Computed values

Crystal  Symmetry  Theory  Remark  Formation energy [eV per atom]
InMgScZn  #216  PET-OMat-S (machine-learned potential)  -  -0.25
Se6SnTaZr  #8  OFR2  doubtful: it includes the strain energy of another functional's geometry  -0.88